Calculated properties

- AlCd2AgTe4 in Pmm2: DFT (r2SCAN) lattice parameter a 4.526 Å, cell length b 9.094 Å, unit-cell edge length c 6.456 Å
- TaGeSi in P3212, substitutional aluminum on the silicon site, doped with 11.1% aluminum: DFT-PBEsol lattice parameter a 4.855 Å, unit-cell edge length c 6.674 Å, mean distance between the dopant and its 10 nearest neighbours 2.749 Å, ΔV_atom/V_atom 0.533 %
- MgMnTi2O6 in R3, Sb substituting for Ti (site 2 of 2), 1 in 8: DFT-PBE lattice parameter a 5.161 Å, unit-cell edge length c 14.18 Å, mean distance between the dopant and its 6 nearest neighbours 2.033 Å, ΔV_atom/V_atom 1.630 %
- NiPt in C2/m: DFT-PBE lattice parameter a 3.843 Å, cell length b 3.845 Å, unit-cell edge length c 3.626 Å, theoretical density 15.73 g/cm^3, ⟨dNN⟩ 2.641 Å, average distance from Pt to its 12 nearest neighbors 2.667 Å
- pyrochlore-type lanthanum zirconium oxide, substitutional hafnium on the lanthanum site, substitution level 1/8: DFT-PBEsol lattice parameter a 10.69 Å, mean distance between the dopant and its 8 nearest neighbours 2.483 Å, ΔV_atom/V_atom -1.284 %
- AlGa2In2As5 in R3m: DFT-PBEsol lattice parameter a 4.127 Å, unit-cell edge length c 50.70 Å, theoretical density 5.133 g/cm^3, ⟨dNN⟩ 2.499 Å, separation of the closest pair of atoms 2.444 Å
- strontium disilicide in P4132, substitutional arsenic on the silicon site, substitution level 1/16: DFT (r2SCAN) lattice parameter a 6.568 Å, mean distance between the dopant and its 3 nearest neighbours 2.522 Å, ΔV_atom/V_atom 1.106 %
- ditantalum silicide in I4/mcm: DFT-PBE lattice parameter a 6.193 Å, unit-cell edge length c 5.083 Å; vs measured: a = 6.157, c = 5.039 Å (Al2Cu type, tetragonal)
- NiPtGe2 in P4mm: DFT-PBEsol lattice parameter a 3.396 Å, unit-cell edge length c 4.991 Å, theoretical density 11.51 g/cm^3, ⟨dNN⟩ 2.443 Å, average distance from Ge to its 10 nearest neighbors 2.684 Å
- iron palladium in R-3m, substitutional silver on the palladium site, doped with 6.25% silver: DFT-PBE lattice parameter a 2.722 Å, unit-cell edge length c 13.09 Å, mean distance between the dopant and its 12 nearest neighbours 2.724 Å, ΔV_atom/V_atom 0.539 %
- Ga2S2Te in I41md: DFT (r2SCAN) lattice parameter a 7.133 Å, unit-cell edge length c 10.22 Å
- AlInN2 in P3m1, substitutional lead on the indium site (site 3 of 3), substitution level 1/9: DFT (r2SCAN) lattice parameter a 3.317 Å, unit-cell edge length c 16.50 Å, mean distance between the dopant and its 4 nearest neighbours 2.269 Å, ΔV_atom/V_atom 1.269 %
- NiAs-type PtSb in P63/mmc, substitutional gallium on the platinum site, substitution level 1/16: DFT-PBE lattice parameter a 4.243 Å, unit-cell edge length c 5.542 Å, mean distance between the dopant and its 8 nearest neighbours 2.838 Å, ΔV_atom/V_atom 0.835 %
- NbScSiGe in Pmc21: DFT-PBEsol lattice parameter a 3.764 Å, cell length b 5.179 Å, unit-cell edge length c 6.787 Å, theoretical density 5.988 g/cm^3, ⟨dNN⟩ 2.567 Å, separation of the closest pair of atoms 2.496 Å
- gallium monoarsenide, substitutional aluminum on the gallium site, substitution level 1/16: DFT-PBEsol lattice parameter a 5.690 Å, mean distance between the dopant and its 4 nearest neighbours 2.459 Å, ΔV_atom/V_atom 0.008 %
- SrZn13 in Fm-3c: DFT-PBEsol lattice parameter a 12.02 Å; vs measured: a = 12.23 Å (NaZn13 type)
- WSe2, sheet: DFT-PBEsol lattice parameter a 3.270 Å, ⟨dNN⟩ 2.523 Å, vertical height h between the lowest and highest atoms 3.346 Å, average distance from Se to its 3 nearest neighbors 2.523 Å
- NbTi2ZrN4 in R3m: DFT-PBEsol lattice parameter a 3.065 Å, unit-cell edge length c 30.13 Å, theoretical density 6.825 g/cm^3, ⟨dNN⟩ 2.151 Å, separation of the closest pair of atoms 2.107 Å
- SnPd2Li in Fm-3m, substitutional gold on the lithium site, substitution level 1/8: DFT (r2SCAN) lattice parameter a 6.319 Å, mean distance between the dopant and its 8 nearest neighbours 2.776 Å, ΔV_atom/V_atom 1.171 %
- RuTiO4 in Cmmm: DFT-PBEsol lattice parameter a 6.442 Å, cell length b 6.467 Å, unit-cell edge length c 3.007 Å, theoretical density 5.646 g/cm^3, ⟨dNN⟩ 1.953 Å, separation of the closest pair of atoms 1.952 Å
- yttrium monoaluminate in R-3c, substitutional barium on the yttrium site, doped with 12.5% barium: DFT-PBE lattice parameter a 5.340 Å, unit-cell edge length c 12.87 Å, mean distance between the dopant and its 3 nearest neighbours 2.502 Å, ΔV_atom/V_atom 2.242 %
- nickel: DFT-PBE lattice parameter a 3.519 Å, theoretical density 8.949 g/cm^3, ⟨dNN⟩ 2.488 Å, separation of the closest pair of atoms 2.488 Å; vs measured: a = 3.524 Å (fcc), density 8.9 g/cm³ (fibre)
- Ti4C3N in Pm-3m, substitutional sulfur on the nitrogen site, substitution level 1/4: DFT-PBEsol lattice parameter a 4.316 Å, mean distance between the dopant and its 6 nearest neighbours 2.302 Å, ΔV_atom/V_atom 3.334 %
- AlGaIn2N4 in P3m1, substitutional lead on the indium site (site 2 of 4), substitution level 1/12: DFT-PBEsol lattice parameter a 3.334 Å, unit-cell edge length c 22.01 Å, mean distance between the dopant and its 4 nearest neighbours 2.213 Å, ΔV_atom/V_atom 0.975 %
- Hf3ZrO8 in P-4m2, Si substituting for Hf (site 2 of 2), 16.7% Si: DFT-PBEsol lattice parameter a 3.547 Å, unit-cell edge length c 10.22 Å, mean distance between the dopant and its 4 nearest neighbours 1.678 Å, ΔV_atom/V_atom -2.504 %
- Th2SiGeO8 in I-4m2, substitutional aluminum on the germanium site, substitution level 1/4: DFT (r2SCAN) lattice parameter a 7.193 Å, unit-cell edge length c 6.453 Å, mean distance between the dopant and its 4 nearest neighbours 1.764 Å, ΔV_atom/V_atom -0.244 %
- GaIn2ScO6 in R3, substitutional hafnium on the scandium site, substitution level 1/4: DFT-PBE lattice parameter a 5.437 Å, unit-cell edge length c 14.42 Å, mean distance between the dopant and its 6 nearest neighbours 2.115 Å, ΔV_atom/V_atom 1.439 %
- BiGaFe6 in P-6m2, substitutional nickel on the iron site (site 1 of 2), substitution level 1/18: DFT-PBEsol lattice parameter a 5.307 Å, unit-cell edge length c 4.228 Å, mean distance between the dopant and its 12 nearest neighbours 2.624 Å, ΔV_atom/V_atom -0.222 %
- Ni3PdSi4 in Pm, substitutional zinc on the nickel site (site 3 of 3), doped with 16.7% zinc: DFT-PBEsol lattice parameter a 5.251 Å, cell length b 3.450 Å, unit-cell edge length c 5.712 Å, mean distance between the dopant and its 10 nearest neighbours 2.592 Å, ΔV_atom/V_atom 3.326 %
- GeSc2TiO6 in R3: DFT (LDA) lattice parameter a 5.242 Å, unit-cell edge length c 14.35 Å, theoretical density 4.469 g/cm^3, ⟨dNN⟩ 1.984 Å, average distance from Sc to its 6 nearest neighbors 2.107 Å
- PtAu2Cu9 in P-3m1: DFT-PBEsol lattice parameter a 5.222 Å, unit-cell edge length c 6.387 Å, theoretical density 12.78 g/cm^3, ⟨dNN⟩ 2.591 Å, separation of the closest pair of atoms 2.584 Å
- hafnium germanate in Cmmm, substitutional nitrogen on the oxygen site (next to 1 Ge and 2 Hf), doped with 12.5% nitrogen: DFT-PBE lattice parameter a 6.587 Å, cell length b 6.699 Å, unit-cell edge length c 3.108 Å, mean distance between the dopant and its 3 nearest neighbours 2.057 Å, ΔV_atom/V_atom 1.486 %